crystal & system & method & remark & log10 of an upper bound on the fraction of collisions that lead to reaction at 100 °C in the high-pressure limit & log10 of an upper bound on the fraction of collisions that lead to reaction at 200 °C in the high-pressure limit & log10 of an upper bound on the fraction of collisions that lead to reaction at 300 °C in the high-pressure limit & log10 of an upper bound on the fraction of collisions that lead to reaction at 400 °C in the high-pressure limit \\
\hline
protolytic elimination of HCl from Sn(OH)Cl + H2O to form Sn(OH)2 in the gas phase & - & collision-limit rate theory on ωB97M-V//ωB97X-D3(BJ) & this method missed its lab check on rates; no saddle was found, and the real rate may be far lower & -9.5 & -7.6 & -6.3 & -5.4 \\
abstraction reaction Si(CH3)4 + Br → Si(CH2)(CH3)3 + HBr in the gas phase & - & collision-limit rate theory on ωB97M-V//ωB97X-D3(BJ) & no saddle was found, and the real rate may be far lower & -6.4 & -4.5 & -3.2 & -2.3 \\
gas-phase protolysis Ni(tmeda)Cl2 + CH3CH(CH3)OH → Ni(CH3CH(CH3)O)(tmeda)Cl + HCl & tmeda: tetramethylethylenediamine & collision-limit rate theory on ωB97M-V//ωB97X-D3(BJ) & this method missed its lab check on rates; no saddle was found, and the real rate may be far lower & -15.3 & -12.6 & -10.8 & -9.5 \\
the gas-phase protolysis Hf(OH)F3 + H2O → Hf(OH)2F2 + HF & - & collision-limit rate theory on ωB97M-V//ωB97X-D3(BJ) & this method missed its lab check on rates; no saddle was found, and the real rate may be far lower & -6.1 & -4.7 & -3.8 & -3.2 \\